Computed values

Q: What does AM05 give for A15 CoV<sub>3</sub>?
A: The density of states within about 0.4 eV of the Fermi level is 1.065 states/eV per atom.

Task: estimate the SG4 result for Al<sub>4</sub>CoRh<sub>2</sub>Ru in No. 12.
Answer: density of states within about 0.4 eV of the Fermi level 0.221 states/eV per atom

Q: What does r2SCAN-L give for Nb-site Bi (site 1 of 2) in Nb<sub>4</sub>Ta<sub>3</sub>N<sub>7</sub> in No. 139 (doped with 12.5% bismuth)?
A: The density of states within about 0.4 eV of the Fermi level is 0.421 states/eV per atom.

Task: estimate the PBEsol result for Zr3TiCo2Ni2Ge4 in Pm.
Answer: density of states within about 0.4 eV of the Fermi level 0.690 states/eV per atom and energy of mixing from Zr2CoNiGe2 and Ti2CoNiGe2 in the Pmc21 structure 6.592 meV/atom

Q: What does HSE06 give for substitutional Br in Se in No. 221 (1 out of 32)?
A: The density of states within about 0.4 eV of the Fermi level is 0.447 states/eV per atom.

Task: estimate the PBEsol result for a neutral vacancy on the Pd sublattice (13-fold site) in Pd<sub>3</sub>CrTi<sub>4</sub> in No. 123 (32-atom simulation cell).
Answer: density of states within about 0.4 eV of the Fermi level 1.118 states/eV per atom

Task: estimate the HSE06 result for a neutral Zr vacancy (site 3 of 3) in Zr3TiAs4 in P3m1 (32-atom cell).
Answer: density of states within about 0.4 eV of the Fermi level 0.354 states/eV per atom

Q: What does PBEsol give for TaTi<sub>3</sub>C<sub>3</sub> in No. 63?
A: The density of states within about 0.4 eV of the Fermi level is 0.359 states/eV per atom.

Task: estimate the HSE12s result for Ca substituting for Sn in Cu3Sn in P63/mmc (1 in 6).
Answer: density of states within about 0.4 eV of the Fermi level 0.233 states/eV per atom

Q: What does r2SCAN+SOC give for Li substituting for Si in C40 TaSi2 in P6422 (5.56% Li)?
A: The density of states within about 0.4 eV of the Fermi level is 0.256 states/eV per atom.

Task: estimate the LDA result for a neutral N-on-P antisite in Ga<sub>4</sub>N<sub>2</sub>PAs in No. 8 (32-atom simulation cell).
Answer: density of states within about 0.4 eV of the Fermi level 0.094 states/eV per atom

Task: estimate the BEEF-vdW result for Cr<sub>2</sub>Y<sub>2</sub>CSi<sub>2</sub> in No. 12.
Answer: density of states within about 0.4 eV of the Fermi level 0.524 states/eV per atom

Task: estimate the r2SCAN result for a neutral vacancy on the Sr sublattice (site 1 of 2) in NiSr<sub>2</sub>Ge in No. 160 (28-atom simulation cell).
Answer: density of states within about 0.4 eV of the Fermi level 0.831 states/eV per atom

Task: estimate the r2SCAN result for a neutral vacancy on the Mg sublattice in Zr<sub>4</sub>Mg<sub>3</sub> in No. 176 (28-atom simulation cell).
Answer: density of states within about 0.4 eV of the Fermi level 0.895 states/eV per atom

Q: What does r2SCAN+D3(BJ) give for MoWTa<sub>2</sub>Se<sub>8</sub> in No. 187?
A: The density of states within about 0.4 eV of the Fermi level is 0.353 states/eV per atom.

Task: estimate the LDA result for Pd-site In (4-fold site) in Sn<sub>4</sub>IrPd<sub>3</sub>La<sub>2</sub> in No. 21 (1 out of 9).
Answer: density of states within about 0.4 eV of the Fermi level 0.579 states/eV per atom